First-principles data

Crystal  Space group  System  Theory  Result
Ga2NiS4  -  neutral vacant S site (Va_S) (4-fold site) in a sheet, 28-site supercell  PBE  out-of-plane distance between the outermost atoms 8.784 Å; average nearest-neighbor outward relaxation at the defect site -0.272 Å; largest atomic shift in the host crystal 1.193 Å
NbS2  -  neutral vacant S site (Va_S) in a sheet, 36-site supercell  r2SCAN  out-of-plane distance between the outermost atoms 3.170 Å; average nearest-neighbor outward relaxation at the defect site 0.267 Å; largest atomic shift in the host crystal 0.674 Å
GaTe  -  neutral Te antisite on the Ga site (Te_Ga) in a sheet, 36-site supercell  PBEsol  out-of-plane distance between the outermost atoms 5.827 Å; average nearest-neighbor outward relaxation at the defect site 0.262 Å; largest atomic shift in the host crystal 0.893 Å
Pb3Si2C3  -  substitutional As impurity at the Pb site (As_Pb) (next to 1 C) in a sheet, x_As = 8.33%  PBE  out-of-plane distance between the outermost atoms 11.98 Å; avg. dopant–NN distance 2.078 Å; ΔA_atom/A_atom -0.644 %
Fe2AsI  -  substitutional Te impurity at the As site (Te_As) in a sheet, x_Te = 11.1%  PBE  out-of-plane distance between the outermost atoms 3.856 Å; ⟨d⟩ from the doped site to its 4 NNs 2.607 Å; ΔA_atom/A_atom 0.427 %
In4Se3S  -  Cd substituting for In (site 4 of 4) in a sheet, 6.25% Cd  PBEsol  out-of-plane distance between the outermost atoms 5.412 Å; ⟨d⟩ from the doped site to its 4 NNs 2.663 Å; ΔA_atom/A_atom 1.206 %
ordered TiNCl0.5Br0.5  -  neutral Br antisite on the Cl site (Br_Cl) in a sheet, 24-site supercell  PBE  out-of-plane distance between the outermost atoms 5.544 Å; average nearest-neighbor outward relaxation at the defect site 0.008 Å; largest atomic shift in the host crystal 0.030 Å
ordered Zr0.5Ti0.5SeTe  -  neutral Se antisite on the Te site (Se_Te) (next to 1 Ti and 2 Zr) in a sheet, 36-site supercell  PBE  out-of-plane distance between the outermost atoms 3.388 Å; average nearest-neighbor outward relaxation at the defect site -0.038 Å; largest atomic shift in the host crystal 0.054 Å
VF4  -  two-dimensional crystal  LDA  out-of-plane distance between the outermost atoms 3.142 Å
GeTiO3  -  Sb substituting for Ge in a sheet, 16.7% Sb  PBEsol  out-of-plane distance between the outermost atoms 4.178 Å; ⟨d⟩ from the doped site to its 3 NNs 1.978 Å; ΔA_atom/A_atom 0.234 %
Sn2PtSSe5  -  In substituting for Sn (next to 1 S and 5 Se) in a sheet, 25% In  PBEsol  out-of-plane distance between the outermost atoms 3.296 Å; ⟨d⟩ from the doped site to its 6 NNs 2.710 Å; ΔA_atom/A_atom -0.896 %
SnS2  -  neutral vacant S site (Va_S) in a sheet, 36-site supercell  PBE  out-of-plane distance between the outermost atoms 3.374 Å; average nearest-neighbor outward relaxation at the defect site 0.113 Å; largest atomic shift in the host crystal 0.588 Å
WTaSe4  -  substitutional Sb impurity at the Ta site (Sb_Ta) in a sheet, x_Sb = 25%  PBE  out-of-plane distance between the outermost atoms 3.524 Å; ⟨d⟩ from the doped site to its 6 NNs 2.752 Å; ΔA_atom/A_atom 2.202 %
BiSb3SeTe5  -  neutral Te vacancy (site 2 of 5) in a sheet, 20-atom cell  PBEsol  out-of-plane distance between the outermost atoms 7.319 Å; average nearest-neighbor outward relaxation at the defect site -0.071 Å; largest atomic shift in the host crystal 0.206 Å
ZrNCl  -  neutral N vacancy in a sheet, 24-atom cell  PBEsol  out-of-plane distance between the outermost atoms 6.195 Å; average nearest-neighbor outward relaxation at the defect site 0.025 Å; largest atomic shift in the host crystal 0.111 Å
Tl2O  -  neutral vacant Tl site (Va_Tl) in a sheet, 36-site supercell  r2SCAN  out-of-plane distance between the outermost atoms 3.182 Å; average nearest-neighbor outward relaxation at the defect site 0.222 Å; largest atomic shift in the host crystal 0.224 Å
Ge5SiAsP5  -  neutral vacant P site (Va_P) (site 2 of 5) in a sheet, 36-site supercell  PBE  out-of-plane distance between the outermost atoms 5.069 Å; average nearest-neighbor outward relaxation at the defect site -0.102 Å; largest atomic shift in the host crystal 0.422 Å
TiZrPTe2  -  neutral Te vacancy (next to 1 Ti and 2 Zr) in a sheet, 20-atom cell  PBE  out-of-plane distance between the outermost atoms 6.615 Å; average nearest-neighbor outward relaxation at the defect site 0.078 Å; largest atomic shift in the host crystal 0.147 Å
H2FeO2  P-3m1, trigonal  two-dimensional crystal, 1 monolayer  rev-vdW-DF2  out-of-plane distance between the outermost atoms 4.171 Å; a-axis length 3.111 Å
HfSe2  -  substitutional P impurity at the Se site (P_Se) in a sheet, doped with 7.14% phosphorus, biaxially strained in-plane by -0.8%  PBEsol  out-of-plane distance between the outermost atoms 3.201 Å; ⟨d⟩ from the doped site to its 3 NNs 2.517 Å; ΔA_atom/A_atom 0.000 %
Al3Ga2InTe6  -  neutral vacant Ga site (Va_Ga) in a sheet, 36-site supercell  PBE  out-of-plane distance between the outermost atoms 5.525 Å; average nearest-neighbor outward relaxation at the defect site -0.704 Å; largest atomic shift in the host crystal 2.416 Å
BiSbTe3  -  neutral Te antisite on the Sb site (Te_Sb) in a sheet, 20-site supercell  PBE  out-of-plane distance between the outermost atoms 7.627 Å; average nearest-neighbor outward relaxation at the defect site 0.116 Å; largest atomic shift in the host crystal 0.402 Å
brucite MgH2O2  P-3m1, trigonal  two-dimensional crystal, 1 monolayer  PBE+D3(BJ)  out-of-plane distance between the outermost atoms 4.006 Å; a-axis length 3.159 Å
YCBr  -  substitutional N impurity at the C site (N_C) in a sheet, x_N = 12.5%  PBE  out-of-plane distance between the outermost atoms 6.680 Å; avg. dopant–NN distance 1.353 Å; ΔA_atom/A_atom -0.146 %